DFT results

Formula; Symmetry; Functional; Result
KNpPuBr₆; P-31c; r²SCAN+U; "principal component of the electric field gradient at the potassium site 0.119 ×10²¹ V/m²; asymmetry parameter of the electric field gradient at K 0.00; K quadrupolar coupling constant C_Q (absolute value) 0.174 MHz; highest-frequency K NQR line 0.087 MHz; principal component of the electric field gradient at the bromine site -7.56 ×10²¹ V/m²; asymmetry parameter of the electric field gradient at Br 0.33"
Ta2RhAu; P4/mmm; r²SCAN; "optical dielectric constant (real part, 633 nm) -5.5; dielectric loss factor ε″ at 633 nm wavelength 25"
KNaSrCl₄; Imma; r²SCAN+rVV10; "energy above the convex hull 69 meV per atom; crystal binding energy relative to isolated atoms 3.78 eV per atom; density 2.36 g/cm^3"
LaNiCu; C2/m; r²SCAN; "plasma frequency ω_p 3.56 eV; Fermi velocity v_F (rms) 3.52 ×10⁵ m/s; ρ_0 × λ 14.8 ×10⁻¹⁶ Ω m²; minimum plasma frequency 3.21 eV; maximum plasma frequency 4.06 eV; ρλ along the most favorable axis 12.0 ×10⁻¹⁶ Ω m²"